When scandium tantalate (ScTaO$_{4}$) (Pc) is calculated with DFT-PBEsol, the avg. distance from Ta to its 7 NNs is 2.058 Å.
We ran DFT (LDA) on TaZr$_{3}$Si$_{4}$ (Pm) and found that its avg. distance from Ta to its 7 NNs is 2.671 Å.